First-principles data

DFT-r2SCAN run on NiCo₃Fe₃(1 1 0) slab (I4mm), thickness t = 3.5 Å finished: work function = 4.49 eV
DFT-PBEsol run on ZnCuLa₂Si₂ (P6̄m2), neutral silicon-on-copper antisite defect, 24-atom simulation cell, with respect to the elemental phases finished: formation energy = -1.15 eV
DFT-HSE06 run on Sc₄C₃ (I4̄3d) finished: computed widest gap near the Fermi level = 1.051 eV, computed gap between filled and empty levels = 1.051 eV
OFR2 run on chalcopyrite CuBSe₂ (I4̄2d), gallium atom occupying a copper lattice site, site fraction 1/8 finished: net spin moment of the cell = 0.072 μB, largest spin moment on one atom = 0.018 μB
PBEsol+DMFT run on Ni₂CuMg₅O₈ (P4/mmm), neutral missing magnesium atom (site 1 of 2), cell size N_atoms = 32 finished: largest lasting moment of a d shell in the paramagnet = 1.861 μB, largest instantaneous moment of a d shell = 1.895 μB
DFT-HSE06 run on AlTi₃C (Cmcm), silicon atom occupying a carbon lattice site, site fraction 1/6 finished: density of states within about 0.4 eV of the Fermi level = 0.458 states/eV per atom
HSE12s run on Zn₅Ir₂La₅(1 0 0) slab (C2/m), thickness t = 5.7 Å finished: computed band gap = 0.00 eV
DFT-PBEsol run on AuCaSb(101̄0) slab (P6₃mc), thickness t = 12.1 Å finished: surface energy = 0.97 J/m²